## ZnAlAsS (R3m)
full matrix elements in PBEsol, on HSE06's bands results
electron mobility from full matrix elements: 590 cm²/(V s)

## rock-salt BaO (Fm-3m)
full matrix elements in PBEsol, on HSE06's bands results
electron mobility from full matrix elements: 42 cm²/(V s)